Computed values

With PBEsol, we obtain for WVZr (No. 74) a density of states within about 0.2 eV of the Fermi energy of 1.162 states/eV per atom.
With PET-OMat-S (machine-learned potential), we obtain for Ta2Sn2O7 (No. 12) (biaxially strained by +2% in the (001) plane) a total energy per atom referenced to zero strain of 4.577 meV per atom and an average in-plane stress (tensile positive) of 2.481 GPa.
Calculations on VYNO (No. 123) with TPSS yield a largest on-site spin moment of 2.265 μ_B.
Calculations on Co8Ru4W2MoNb (No. 107) (at a pressure of 5 GPa) with r²SCAN yield a V/N of 12 A^3/atom.
Calculations on 87R-SiC (No. 160) (+2.4% equibiaxial strain in (11-20), other strain components zero) with HSE06 yield a calculated bandgap energy of 2.7 eV. In the lab, unstrained SiC (3C) shows a band gap of 2.3 eV (indirect; same value listed for 0 K and room temperature).
Calculations on Cu12Al3Ti (No. 42) (uniaxial strain ∥ [100]: +1%) with r²SCAN yield a longest Cu–neighbour distance in the first coordination sphere of 2.664 Å and an average strain perpendicular to the loading direction of -0.234 %.
With r²SCAN, we obtain for InPt2Cr (No. 123) (+2.4% equibiaxial strain in (001), other strain components zero) a largest on-site spin moment of 3.857 μ_B, a total energy per atom referenced to zero strain of 19.39 meV per atom and an average in-plane stress (tensile positive) of 7.401 GPa.
With PBEsol, we obtain for Al3Sc5 (No. 140) a ΔEf of -0.3 eV per atom.
With r²SCAN, we obtain for NbMnNi2 (I4/mmm) (spins 120° spiral) a density of states within about 0.4 eV of the Fermi energy of 0.732 states/eV per atom and a largest on-site spin moment of 3.030 μ_B.
Calculations on Mo3NbTi2 (No. 166) with r2SCAN+rVV10 yield a density of states within about 0.2 eV of the Fermi energy of 0.610 states/eV per atom.
Calculations on AlRu12Si3 (No. 123) (using the Ni12AlSi3 cell parameters) with HSE12 yield a calculated bandgap energy of 0.0 eV.
Calculations on SnZn7Ba2 (No. 115) with vdW-DF3-opt2 yield a calculated bandgap energy of 0.0 eV.
Calculations on PdPtCoRu (No. 47) with PBEsol (remark: without LO-TO splitting) yield a highest-frequency Γ mode without LO–TO splitting of 234 cm-1.
Calculations on C6H8Cl2N2Pd (No. 13) (biaxially strained by +1% in the (010) plane) with rVV10 yield a me* of 1.66 m₀.
With mBJ, we obtain for Bi2RuTiO6 (R-3m) (at 4.5 GPa) a calculated bandgap energy of 0.3 eV.
Calculations on C6N4 (No. 14) (biaxially strained by -0.8% in the (010) plane) with r2SCAN+D3(BJ) yield a me* of 1.37 m₀.
With r²SCAN, we obtain for V2ZrC (No. 63) (biaxially strained by +2.4% in the (010) plane) a unit-cell edge length a of 3.252 Å, a b-axis lattice constant of 9.094 Å, a cell length c of 7.173 Å, a density of 6.423 g/cm³, a ⟨dNN⟩ of 2.313 Å and a shortest C nearest-neighbour distance of 2.232 Å.
With LAK, we obtain for Ga2In4N3As3 (No. 115) (remark: doubtful: it includes the strain energy of another functional's geometry) a ΔEf of -0.1 eV per atom.
With PBEsol, we obtain for ScZr4TiSn4 (P4/m) a V/N of 22 A^3/atom.
With r²SCAN, we obtain for Sn3AlY12 (No. 123) (using the La12AlSn3 cell parameters) a ⟨dNN⟩ of 3.541 Å and a mean distance d_avg of the 12 nearest atoms from the Y site of 3.559 Å.
Calculations on Ni5Pt7 (No. 25) with PBEsol yield a magnetic moment of 0.4 μ_B/atom.
With HSE06, we obtain for Fe2Ru2V3 (No. 12) (parallel spin configuration) a largest on-site spin moment of 2.918 μ_B.
With r²SCAN, we obtain for Ga2CuAgTe3Se (No. 1) (ordered, space group P1, 50% unlike pairs) a total energy minus that of the P1 configuration in which 67% of pairs are unlike of 43.42 meV per atom.
Calculations on Mn4ZrHf (No. 216) (parallel spin configuration) with v2-sregTM yield a magnetic moment of 0.5 μ_B/atom.